DFT results

We ran PBEsol on Al diffusion along the Σ7 (321)[-111] symmetric tilt grain boundary in fcc Ir (remark: the same calculation in r2SCAN missed its lab check) and found that its ΔE for moving the solute from its most stable bulk Ir site to the segregation site (negative = downhill) is -0.18 eV.